Computed values

Q: What does r2SCAN give for monoclinic Ni5Sn (#12)?
A: The average distance from the Ni site to its 12 nearest neighbors is 2.557 Å.

Task: estimate the r2SCAN result for monoclinic NiCo4Pd (#10).
Answer: average distance from the Ni site to its 12 nearest neighbors 2.549 Å

Task: estimate the r2SCAN result for monoclinic NiPd5Ag2 (#10).
Answer: average distance from the Ni site to its 12 nearest neighbors 2.723 Å

Q: What does r2SCAN give for monoclinic Ti2Ni3 (#12)?
A: The average distance from the Ni site to its 12 nearest neighbors is 2.603 Å.